Simulation summary

When one Ne atom in TiSi2O6 in non-crystalline form (guest stationary in the most stable position of one cell, its centre 3.02 Å from the nearest atom of the empty glass, nearest guest–host pair Ne–O at 3.02 Å) is calculated with r2SCAN+rVV10 (remark: a learned potential made the glass), the Bader atomic charge Q(Ne) is -0.02 e, the maximum displacement magnitude among the glass matrix atoms is 0.02 Å and the E_strain (glass) is 0.00 eV.
When an oxygen self-interstitial (O_i) in C-type O3Y2 (overall spin moment 0 μB when the defect charge is 0, 1 μB when it is -1, metastable arrangement when it is 0) is calculated with HSE (remark: a lower electronic state was found; one charge is never the lowest (negative U); one vibration describes it poorly; such barriers missed their lab check, and real ones can be far lower), the ΔE_b for electron capture, q = 0 (classical, from potential energy curves along the configuration coordinate) is 0.12 eV.
We ran ωB97M-V//ωB97X-D3(BJ) on the gas-phase ion-pair formation e⁻ + P(NH2)(OtBu)2 → P(NH2)(OtBu)⁺ + OtBu⁻ + e⁻ (remark: not checked against measurements) and found that its thermodynamic threshold (T = 0 K) is 7.90 eV.
We ran rev-vdW-DF2 on the reaction Co(CH2CHCH2)(CO)2* → Co(CH2CHCH2)(CO)* + CO* on Co/Si-terminated CoSi2(110) (remark: this method missed its lab check; the saddle is mainly another motion than the bond's breaking) and found that its E_a from the adsorbed reactant is 0.55 eV.
When rhodium incorporated on the germanium sublattice (RhGe) in ordered GeSe0.75S0.25 [P-1, No. 2] (ordered alloy, site 2i, 1 × S + 2 × Se at ⟨d⟩ = 2.53 Å, defect-favouring growth conditions, Δμ(Rh) = -1.61 eV and Δμ(Ge) = 0 eV vs. the elements) is calculated with r2SCAN+rVV10 with HSE06 band edges (remark: not checked against measurements), the E_form at the VBM (q = +1) is 1.68 eV, the E_form at the VBM (q = -2) is 3.77 eV and the E_form at the VBM (q = -3) is 4.93 eV.
We ran PBE0-D3(BJ)/SMD//B3LYP-D4 with 12 explicit outer waters on the displacement of 3 H2O from [Zr(OH)2(H2O)6]²⁺(aq) by C2H5NO2(aq) to form [Zr(C2H4NO2)(OH)(H2O)4]²⁺(aq) (ligand, in any protonation state: acetohydroxamate) (remark: not checked against measurements, and ωB97M-V/SMD's mean absolute error on binding constants is 2.5 log units) and found that its log10(K_eq) at T = 25 °C is 10.8.
When gaseous Ni(OH)(iPr-amd) (name: (N,N'-diisopropylacetamidinato)(hydroxo)nickel) is calculated with binary-encounter-Bethe (BEB) theory on G0W0 levels//ωB97X-D3(BJ) (remark: not checked against measurements), the total electron-impact ionization cross section at the peak is 31.5 Å² and the incident electron energy at maximum ionization cross section is 84 eV.
We ran HSE06 ΔSCF on a Si atom (bonded to 4 Si at 2.36 to 2.42 Å; 2.4 Å from the defect's centre; 1.5 Å into the Si from the interface) at a Si vacancy (charge -1; spin moment 1 μB; 0.9 Å into the Si from the interface) in a stack of SiO2 on (111) silicon (remark: atoms' shifts narrowly missed their lab check; one small model of the interface; the mean of any spin-split line; the carrier is trapped on other atoms nearby; the frozen core made Si's shifts 12% too large in test molecules) and found that its Si 2p binding energy minus its mean over interior atoms of the silicon without the defect is -0.50 eV.